DFT results

a single Cu adatom on W(100) was studied in transition-state theory on RPBE with r²SCAN+rVV10's prefactor (remark: the same calculation in r2SCAN+rVV10 missed its lab check on barriers), where its hopping rate per path in the second easiest direction at 25 °C equals 91 s⁻¹, its hopping rate per path in the second easiest direction at 100 °C equals 12000 s⁻¹, its hopping rate per path in the second easiest direction at 250 °C equals 3.2e+06 s⁻¹ and its hopping rate per path in the second easiest direction at 400 °C equals 6.9e+07 s⁻¹.
a lone Ta ad-atom directly on AlN(10-10), with no layer in between was studied in transition-state theory on PBEsol with r²SCAN+rVV10's prefactor (remark: the same calculation in r2SCAN+rVV10 missed its lab check on barriers; assumes that the spin changes freely along the path), where its hopping rate per path in the second easiest direction at 25 °C equals 6.3e-47 s⁻¹, its hopping rate per path in the second easiest direction at 100 °C equals 5.4e-35 s⁻¹, its hopping rate per path in the second easiest direction at 250 °C equals 2.1e-21 s⁻¹ and its hopping rate per path in the second easiest direction at 400 °C equals 7.5e-14 s⁻¹.
Within transition-state theory on RPBE with r²SCAN+rVV10's prefactor, an isolated Mo adatom on strained Cu(110) (in-plane ε_xx = ε_yy = −1.5%) (remark: not checked against measurements; the adatom is metastable, as it's lower once it enters or rearranges the surface; functionals disagree on its spin) is found to have a hopping rate per path in the second easiest direction at 25 °C of 1.4e-08 s⁻¹, a hopping rate per path in the second easiest direction at 100 °C of 0.00018 s⁻¹, a hopping rate per path in the second easiest direction at 250 °C of 8.7 s⁻¹ and a hopping rate per path in the second easiest direction at 400 °C of 3400 s⁻¹.